Simulation summary

SnGeSb2Te5 (Cm), (010) surface, 6.2 Å film by HSE06 => electron affinity 3.77 eV
BiCdO₂Cl, neutral Va_Bi in a sheet, cell size N_atoms = 20 by RPBE+D3 (remark: doubtful) => electron affinity 5.92 eV
Bi2Sb2STe5 (Pm), sheet, 1 layer by PBE+D3(BJ) (remark: doubtful) => electron affinity 4.50 eV
2H-WSSe (P6₃mc, #186), sheet, 4 ML by PBE (remark: doubtful) => electron affinity 5.61 eV
NaBiF₄ (sodium bismuth fluoride) (R-3m, #166), (11-20) surface, t_film = 6.2 Å by PBEsol => electron affinity 2.75 eV
CrNaSe₂, (11-20) film, ~8 Å thick, indexed on the ordered crystal's axes, outermost Na replaced by Ag by HSE06 => electron affinity 4.81 eV
AlBSb₂ (R3m, #160), (11-20) surface, t_film = 4.0 Å by WC => electron affinity 4.07 eV
β-yttrium disilicate, (110) surface, t_film = 16.3 Å by HSE06@PBE => electron affinity 1.74 eV